compound	space group	method	coupled-cluster CCSD(T) lattice energy E_latt [kJ mol⁻¹]
CSe2	No. 64	CCSD(T) on pairs of molecules (with Hartree-Fock, MP2 and D4 for the rest)	55.8